Calculations on tetragonal W₂SO₅ (P4mm) (+2.4% shear, axes [001] and [110]) with PET-OMat-S (machine-learned potential) yield a strain energy of 0.252 meV atom⁻¹ and a shearing stress of 0.144 GPa.
Calculations on Au8Ag3 (C2/m) (+1.5% biaxial strain in the (001) plane) with GGA-PBEsol yield a strain energy of 3.266 meV atom⁻¹ and a ⟨σ∥⟩ (tension positive) of 1.772 GPa.
Calculations on monoclinic cadmium iodide (CdI₃) (C2) (+0.8% (100) biaxial strain) with PET-MAD-S 1.6 (machine-learned potential) yield a strain energy of 0.232 meV atom⁻¹ and a ⟨σ∥⟩ (tension positive) of 0.103 GPa.
Calculations on orthorhombic Ce₂O₂Cl₅ (Cmmm) (-0.75% (010) biaxial strain) with r²SCAN+D3(BJ)-ATM yield a strain energy of 1.157 meV atom⁻¹ and a ⟨σ∥⟩ (tension positive) of -1.106 GPa.
With PET-OMAD-S (machine-learned potential), we obtain for wolframite-type GaTaO4 (P2/c) (-1% biaxial strain in the (010) plane) a strain energy of 2.339 meV atom⁻¹ and a ⟨σ∥⟩ (tension positive) of -3.539 GPa.
Calculations on macedonite (PbTiO₃) (+1.5% shear, axes [110] and [001]) with MACE-MPA-0 (machine-learned potential) yield a strain energy of 0.345 meV atom⁻¹ and a shearing stress of 0.504 GPa.
Calculations on tetragonal silver cobalt tin sulfide (Ag₂CoSnS₄) (I4̄) (-0.5% (001) biaxial strain) with MACE-MPA-0 (machine-learned potential) yield a strain energy of 0.150 meV atom⁻¹ and a ⟨σ∥⟩ (tension positive) of -0.215 GPa.
With GGA-PBEsol, we obtain for monoclinic ordered YSc₀.₅Al₀.₅N₂ (C2/m) (uniaxially strained by +2% along [010], zero transverse strain) a strain energy of 5.197 meV atom⁻¹ and a σ_uniaxial (tensile > 0) of 6.848 GPa.
Calculations on C12H8O4S4 (C2221) (+2.4% biaxial strain in the (001) plane) with rVV10 yield a strain energy of 1.968 meV atom⁻¹ and a ⟨σ∥⟩ (tension positive) of 1.035 GPa.
With PET-OMAD-S (machine-learned potential), we obtain for orthorhombic Cu₅AuAg₂In₆Sn₂ (Fmm2) (+2.4% biaxial strain in (010), no Poisson relaxation) a strain energy of 10.57 meV atom⁻¹ and a ⟨σ∥⟩ (tension positive) of 3.517 GPa.
With PET-OMat-S+D3(BJ) (machine-learned potential), we obtain for γ-SeO₂ (-1% (001) biaxial strain) a strain energy of 0.675 meV atom⁻¹ and a ⟨σ∥⟩ (tension positive) of -0.764 GPa.
Calculations on monoclinic cesium silver sulfide (CsAgS₃) (C2/c) (+1% (001) biaxial strain) with r²SCAN yield a strain energy of 0.319 meV atom⁻¹ and a ⟨σ∥⟩ (tension positive) of 0.223 GPa.